Calculated properties

Ag2CdGeTe4 (I-42m); HSE06 hybrid DFT; HSE06 frequency of the strongest IR mode: 214 1/cm; maximum IR mode intensity calculated with HSE06: 265 km/mol per formula unit; total IR intensity per unit volume (HSE06): 3.06 km/mol per Å³; fraction of the total IR intensity in the strongest line (HSE06): 33 %; highest Γ-point phonon frequency without LO–TO splitting (HSE06): 230 1/cm